Calculated properties

| compound | space group | system | functional | remark | result |
|---|---|---|---|---|---|
| Sn2Ge2SeTe3 | - | two-dimensional (2D) nanosheet, isotropic in-plane strain of -0.8% | rev-vdW-DF2 | doubtful: the gap is so narrow that the bands may be inverted | electron band mass 0.14 m₀ |
| scandium orthotantalate | P-4m2, tetragonal | at p = 2.5 GPa | LDA | - | orientationally averaged effective hole mass (harmonic average) 1.155 m₀ |
| NaLiMnO3 | Fdd2, orthorhombic | - | PBE+U | - | formation enthalpy -2.0 eV/atom |
| BiCoS3 | P4mm, tetragonal | under uniaxial strain of -1% in the [001] direction | PET-OMat-S (machine-learned potential) | doubtful: it relaxed to a cell whose proportions differ from the given one's by over 8% | elastic strain energy 0.187 meV/atom; uniaxial stress σ (positive in tension) -0.329 GPa |